DFT results

When MoYO<sub>4</sub> in C2/c, no. 15 is calculated with DFT-PBEsol, the E<sub>form</sub> is -2.7 eV/atom.
Experimentally, MnSiO3 (rhodonite, P-1) has a formation enthalpy of -1320.9 kJ/mol (298.15 K). We ran vdW-DF2 on MnSiO<sub>3</sub> in R-3, no. 148 and found that its E<sub>form</sub> is -2.3 eV/atom.
We ran SevenNet-l3i5 (machine-learned potential) on TaIn<sub>2</sub>AsO<sub>8</sub> in Cmmm, no. 65 and found that its E<sub>form</sub> is -1.8 eV/atom.
We ran hybrid DFT (HSE06) on InCs<sub>3</sub>Cl<sub>6</sub> in R-3, no. 148 and found that its E<sub>form</sub> is -1.8 eV/atom.